Simulation summary

## BaSr2CaS4 (P2/m)
r²SCAN results
average S-site bond length (6 nearest neighbors): 3.036 angstrom

## Ag3 Bi1 S4 (C2/m, monoclinic)
r²SCAN results
average S-site bond length (6 nearest neighbors): 2.766 angstrom